Calculated properties

| compound | system | functional | remark | net Al atom uptake per ALD cycle at 400 °C [atoms/nm²] | net Cu atom uptake per ALD cycle at 400 °C [atoms/nm²] |
|---|---|---|---|---|---|
| thermal ALD of CuAl on Al/Cu-terminated η2-CuAl(001) (axes b < c < a) from Cu(hfac)(vtms), then Al(CH3CH(CH2)CH3)3 | doses: 10 Pa for 2 s then 100 Pa for 10 s, with 5 s purges, hfac: hexafluoroacetylacetonate, vtms: vinyltrimethylsilane, SiC5H12 | a mean-field microkinetic model on RPBE//rev-vdW-DF2 (worse than guessing on published processes) | this model missed its lab check; the precursor already loosens a ligand as it lands; the model has no sink for the precursor's carbon, so any that stays limits growth; saturation is unsure, as dense layers rebuild the surface; no growth of CuAl, with solid Al2O3 favoured; that may be false, as this functional puts deposition too far uphill | 0.00 | 0.00 |